Computed values

Ge5Sb3 in Pm-3m, cubic
functional: MS0
remark: doubtful: the cell and its end members may not have kept one structure
ΔE_mix vs. R-3m Sb and R-3m Ge: 20.09 meV atom⁻¹